Task: estimate the harmonic transition-state theory on RPBE//rev-vdW-DF2 result for the reaction SiHCl₃* → SiHCl₂* + Cl* on Si-terminated IrSi(011) (axes b < a < c) precovered with 5.1 F per nm² (1.57 nm² cell) (remark: the saddle has no imaginary mode on a rigid slab; the saddle is mainly another motion than the bond's breaking; the reactant is unbound in this method, so this means little).
Answer: log10(k_f/s⁻¹) at 200 °C -5.9, log10(k_f/s⁻¹) at 300 °C -2.9 and log10(k_f/s⁻¹) at 400 °C -0.8

Task: estimate the HSE result for the Sn-C pair (Sn_Si–Cᵢ) in Si (net spin 1 μB at charge +1 and 0 μB at charge 0) (remark: such values missed their lab check).
Answer: emission linewidth at 0 K for electron capture by the +1 charge state 0.13 eV and emission linewidth at 0 K for hole capture by the 0 charge state 0.13 eV

Q: What does optB88-vdW//rev-vdW-DF2 give for SiH₃N(CH₃)₂* → SiH₂N(CH₃)₂* + H* on W-precovered, Si-terminated tetragonal WSi₂(112) (18.5 W/nm²) (1.24 nm² cell) (remark: the same calculation in rev-vdW-DF2 missed its lab check on clean surfaces' barriers; a pose with a barely broken bond is lower; an adsorbed state may be short-lived; it may split as it lands; the saddle has no imaginary mode on a rigid slab; the layer is metastable)?
A: The activation energy from the adsorbed reactant is 0.14 eV.

Q: What does rev-vdW-DF2 give for the reaction Rh(hfac)(CO)2* → Rh(CO)2* + hfac* on Rh(111) precovered with 2.5 I per nm² (1.57 nm² cell, hfac: hexafluoroacetylacetonate) (remark: this method missed its lab check on clean surfaces' barriers; the barrier may be too high, as the path starts above the reactants' lowest state; the clean surface's cell may differ in width)?
A: The transition-state destabilization relative to the clean surface, both energies referenced to the gas (positive = less stable) is 0.29 eV.